DFT results

uranyl dibromide (UO₂Br₂) (space group Pnma) by r2SCAN+U => calculated density 6.02 g/cm³, E_hull (compound itself excluded from the hull) 26 meV/atom
FeVB₂ (space group Imma) by r²SCAN => calculated density 6.24 g/cm³, E_hull (compound itself excluded from the hull) 65 meV/atom, cohesive energy 5.99 eV per atom, D(EF) 0.43 per eV per atom
La₂SiN₃H (space group Immm) by r²SCAN => calculated density 6.57 g/cm³, E_hull (compound itself excluded from the hull) 203 meV/atom, cohesive energy 5.39 eV per atom
TaRhSr₂O₆ (space group P2₁/c) by GGA-PBE => calculated density 7.21 g/cm³, E_hull (compound itself excluded from the hull) -12 meV/atom, cohesive energy 6.04 eV per atom
Ga₂Ru₃Sr (space group P6/mmm) by r²SCAN => calculated density 8.25 g/cm³, cohesive energy 4.57 eV per atom, D(EF) 0.588 per eV per atom
NiAcO₃ (space group Pm3̄m) by r²SCAN => calculated density 9.40 g/cm³, E_hull (compound itself excluded from the hull) -132 meV/atom, cohesive energy 5.82 eV per atom, D(EF) 0.11 per eV per atom
Co₂AgSeCl₃ (space group P222₁) by r²SCAN => calculated density 3.80 g/cm³, cohesive energy 3.35 eV per atom
diarsenic trioxide (As₂O₃) (space group C2) by r2SCAN+rVV10 => calculated density 3.68 g/cm³, cohesive energy 4.20 eV per atom [measured: As2O3 (phase not stated): density = 3870 kg/m³, or 3.87 g/cm³; As2O3 (arsenolite, Fd-3m): cohesive energy = 4.1007 eV per atom (0 K)]
K2Mn2O3(SeO3)2 (space group R3m) by r2SCAN+U => calculated density 3.94 g/cm³
Li2TeO4 (space group P4122) by r²SCAN => calculated density 4.51 g/cm³, E_hull (compound itself excluded from the hull) -51 meV/atom, cohesive energy 4.08 eV per atom [measured: density = 4.48 g/cm³ (tetragonal, distorted inverse spinel, measured density)]
CsBiS2 (space group R-3m) by r2SCAN+rVV10 => calculated density 5.60 g/cm³, E_hull (compound itself excluded from the hull) -34 meV/atom, cohesive energy 3.30 eV per atom
CrO2 (space group I4/m) by r2SCAN+U => calculated density 3.98 g/cm³, D(EF) 0.287 per eV per atom [measured: CrO2 (P42/mnm): density = 4.9 g/cm³]
MnSb₂Se₄ (space group C2/m) by r2SCAN+rVV10 => calculated density 5.58 g/cm³, E_hull (compound itself excluded from the hull) -2 meV/atom, cohesive energy 3.31 eV per atom
SnCoY (space group Pnma) by r²SCAN => calculated density 7.00 g/cm³, E_hull (compound itself excluded from the hull) 66 meV/atom, cohesive energy 4.54 eV per atom, D(EF) 0.53 per eV per atom
Ga₃Co₄Mn (space group Im3̄m) by GGA-PBE => calculated density 8.75 g/cm³, E_hull (compound itself excluded from the hull) 13 meV/atom, cohesive energy 4.21 eV per atom, D(EF) 0.64 per eV per atom
SbO2 (space group Pna21) by r2SCAN+rVV10 => calculated density 6.62 g/cm³, cohesive energy 4.40 eV per atom [measured: density = 6.5 g/cm³ (cervantite, typical value for natural mineral); SbO2 (phase not stated): cohesive energy = 4.1853 eV per atom (0 K)]
Co₂La₂O₃S₂ (space group I4/mmm) by r²SCAN => calculated density 5.88 g/cm³
FeTa₃B₃ (space group Cmcm) by r²SCAN => calculated density 13.39 g/cm³, E_hull (compound itself excluded from the hull) 41 meV/atom, cohesive energy 7.45 eV per atom, D(EF) 0.40 per eV per atom
Sn₂BrF₃ (space group Cmcm) by r2SCAN+rVV10 => calculated density 5.02 g/cm³, E_hull (compound itself excluded from the hull) 13 meV/atom, cohesive energy 3.89 eV per atom
CrIBr₂ (space group P1̄) by r2SCAN+rVV10 => calculated density 4.80 g/cm³, E_hull (compound itself excluded from the hull) 6 meV/atom, cohesive energy 2.97 eV per atom
Lu₂GeBr₂ (space group R3̄m) by r2SCAN+rVV10 => calculated density 7.18 g/cm³, E_hull (compound itself excluded from the hull) -37 meV/atom, cohesive energy 4.82 eV per atom
BiTlO₂ (space group P4/nmm) by r2SCAN+rVV10 => calculated density 9.45 g/cm³, E_hull (compound itself excluded from the hull) 96 meV/atom, cohesive energy 3.66 eV per atom, D(EF) 0.10 per eV per atom
BiRb₄SbCl₁₂ (space group R3̄m) by r2SCAN+rVV10 => calculated density 3.45 g/cm³, E_hull (compound itself excluded from the hull) 12 meV/atom, cohesive energy 3.02 eV per atom
LiI (space group P63/mmc) by r2SCAN+rVV10 => calculated density 3.89 g/cm³, cohesive energy 2.78 eV per atom [measured: LiI (Fm-3m): density = 4.06 g/cm³ (activated scintillator), cohesive energy = 536.62 kJ/mol (standard enthalpy of atomisation at 298 K)]
lithium yttrium fluoride (LiYF₄) (space group I4₁/a) by r²SCAN => calculated density 4.00 g/cm³, E_hull (compound itself excluded from the hull) -10 meV/atom, cohesive energy 5.59 eV per atom [measured: density = 3.99 g/cm³ (scheelite)]
Ru₂BaO₆ (space group P6₃/mcm) by r²SCAN => calculated density 5.39 g/cm³, E_hull (compound itself excluded from the hull) -41 meV/atom, cohesive energy 5.19 eV per atom
ReO₅P (space group P1̄) by r²SCAN => calculated density 5.62 g/cm³, E_hull (compound itself excluded from the hull) 27 meV/atom, cohesive energy 5.57 eV per atom
S2O7I6Cl4 (space group P1) by r2SCAN+D4 => calculated density 3.42 g/cm³
Be₂Ni₃Hf (space group Imma) by r²SCAN => calculated density 9.24 g/cm³, E_hull (compound itself excluded from the hull) 4 meV/atom, cohesive energy 5.12 eV per atom, D(EF) 0.41 per eV per atom
calcium dioxide (CaO₂) (space group C2/c) by r²SCAN => calculated density 3.15 g/cm³, E_hull (compound itself excluded from the hull) -2 meV/atom, cohesive energy 4.75 eV per atom [measured: CaO2 (I4/mmm): density = 3.23 g/cm³]
CdCuPd₂ (space group P4/mmm) by r²SCAN => calculated density 10.75 g/cm³, E_hull (compound itself excluded from the hull) -6 meV/atom, cohesive energy 3.60 eV per atom, D(EF) 0.23 per eV per atom
BeTiB (space group P6̄m2) by r²SCAN => calculated density 3.86 g/cm³, E_hull (compound itself excluded from the hull) 101 meV/atom, cohesive energy 5.47 eV per atom, D(EF) 0.35 per eV per atom